Simulation summary

Bi2CuY (P4/nmm, tetragonal); PBEsol; bulk modulus B 71 GPa